DFT results

LDA run on Hf3C2N in P-3m1 finished: computed band gap = 0.00 eV